Simulation summary

1T-PtS2 (biaxially strained by -2.4% in the (0001) plane) was studied in GFN1-xTB (tight binding), where its strain energy equals 0.830 meV per atom and its average in-plane stress (σxx + σyy)/2 (tensile > 0) equals -0.076 GPa.
Cd5Zn5S2Te8 (space group Cm) (-1% biaxial strain in the (100) plane) was studied in Stillinger-Weber (force field), where its strain energy equals 1.743 meV per atom and its average in-plane stress (σxx + σyy)/2 (tensile > 0) equals -0.968 GPa.
alpha-CdSO4 (biaxially strained by -1.5% in the (001) plane) was studied in PBE, where its strain energy equals 2.087 meV per atom and its average in-plane stress (σxx + σyy)/2 (tensile > 0) equals -1.687 GPa.
Within MACE-MPA-0 (machine-learned potential), Ti3Cr2N5 (space group C2/m, #12) (biaxially strained by +0.8% in the (010) plane) is found to have a strain energy of 1.744 meV per atom and an average in-plane stress (σxx + σyy)/2 (tensile > 0) of 3.749 GPa.
Li3Cu4NbO8 (space group C2/m, #12) (+2.4% uniaxial deformation along [001]) was studied in MACE-MPA-0 (machine-learned potential), where its strain energy equals 2.459 meV per atom and its applied uniaxial stress (σ > 0 for tension) equals 3.151 GPa.
NbMo3N4 (space group P-6m2, #187) (biaxially strained by -1% in the (10-10) plane) was studied in PET-OMat-S (machine-learned potential), where its strain energy equals 4.540 meV per atom and its average in-plane stress (σxx + σyy)/2 (tensile > 0) equals -7.207 GPa.
Within PET-MAD-S 1.6 (machine-learned potential), LiPdGa2 (space group Fm-3m, #225) (biaxially strained by +1.6% in the (001) plane) is found to have a strain energy of 0.056 meV per atom and an average in-plane stress (σxx + σyy)/2 (tensile > 0) of 0.233 GPa.
Sr2AlTaO6 (space group P4/mmm) (+0.5% biaxial strain in the (001) plane) was studied in PBE, where its strain energy equals 0.639 meV per atom and its average in-plane stress (σxx + σyy)/2 (tensile > 0) equals 1.812 GPa.
Within PET-OMat-S (machine-learned potential), HfZrTiN3 (space group P3m1, #156) ((0001) in-plane biaxial strain of +1.5%, no out-of-plane cell relaxation) is found to have a strain energy of 8.411 meV per atom and an average in-plane stress (σxx + σyy)/2 (tensile > 0) of 7.809 GPa.
quartz (SiO2) (space group P3_221, #154) (-2% uniaxial deformation along [0001]) was studied in AM05, where its strain energy equals 1.695 meV per atom and its applied uniaxial stress (σ > 0 for tension) equals -2.241 GPa.
rutile SnO2 (biaxially strained by -0.8% in the (001) plane) was studied in rigid-ion Morse (force field), where its strain energy equals 1.950 meV per atom and its average in-plane stress (σxx + σyy)/2 (tensile > 0) equals -3.325 GPa.
Within SevenNet-l3i5+D3(BJ) (machine-learned potential), ferroelectric LiTaO3 (space group R3c, #161) ((0001) in-plane biaxial strain of +2.4%, no out-of-plane cell relaxation) is found to have a strain energy of 10.33 meV per atom and an average in-plane stress (σxx + σyy)/2 (tensile > 0) of 6.125 GPa.
A sheet of C (+2.4% biaxial strain in its plane) was studied in GFN1-xTB (tight binding), where its strain energy equals 42.27 meV per atom and its avg. in-plane σ2D (tension > 0) equals 10.19 N/m.
CdI2-type SnSe2 (+1.5% uniaxial deformation along [11-20]) was studied in revPBE+D3(BJ), where its strain energy equals 1.538 meV per atom and its applied uniaxial stress (σ > 0 for tension) equals 1.310 GPa.
Within LDA, a sheet of TlGaS2 (+2% biaxial strain in its plane) is found to have a strain energy of 5.873 meV per atom and an avg. in-plane σ2D (tension > 0) of 1.624 N/m.
Within Stillinger-Weber (force field), alpha-GaN (-1% uniaxial deformation along [11-20]) is found to have a strain energy of 1.010 meV per atom and an applied uniaxial stress (σ > 0 for tension) of -2.802 GPa.
Within CHGNet 0.3.0 (machine-learned potential), HgGaSn2O6 (space group R3, #146) (biaxially strained by +2% in the (0001) plane) is found to have a strain energy of 6.580 meV per atom and an average in-plane stress (σxx + σyy)/2 (tensile > 0) of 4.099 GPa.
Within PET-OMat-S+D3(BJ) (machine-learned potential), a nanosheet of TiSn2Se6 (-1.5% uniaxial strain along the shortest lattice vector) is found to have a strain energy of 1.562 meV per atom and a σ2D (uniaxial, tensile positive) of -0.839 N/m.
Co3PtNi4Si4 (space group Pm, #6) (shear strain of +1.2% between the [010] and [100] directions) was studied in SevenNet-0 (machine-learned potential), where its strain energy equals 0.335 meV per atom and its shear component of the stress tensor equals 0.783 GPa.
K2SnBr6 (space group P2_1/c, #14) (biaxially strained by -0.5% in the (001) plane) was studied in SevenNet-l3i5 (machine-learned potential) (remark: doubtful: it relaxed to a cell whose proportions differ from the given one's by over 8%), where its strain energy equals 0.036 meV per atom and its average in-plane stress (σxx + σyy)/2 (tensile > 0) equals -0.027 GPa.
SnGeSi2O8 (space group Cmm2, #35) (biaxially strained by +1.6% in the (100) plane) was studied in rigid-ion Morse (force field), where its strain energy equals 7.626 meV per atom and its average in-plane stress (σxx + σyy)/2 (tensile > 0) equals 7.876 GPa.
Within PBEsol, Y2ScInN4 (space group C2/m) (+1.2% uniaxial strain along [001]) is found to have a strain energy of 1.530 meV per atom and an applied uniaxial stress (σ > 0 for tension) of 3.096 GPa.
Within PBE+SOC, a nanosheet of WSSe (+2% in-plane biaxial strain) is found to have a strain energy of 11.36 meV per atom and an avg. in-plane σ2D (tension > 0) of 2.924 N/m.
Y3Au3Sb4 (space group I-43d, #220) ((001) in-plane biaxial strain of +2.4%, no out-of-plane cell relaxation) was studied in PET-MAD-S 1.6 (machine-learned potential), where its strain energy equals 15.09 meV per atom and its average in-plane stress (σxx + σyy)/2 (tensile > 0) equals 3.904 GPa.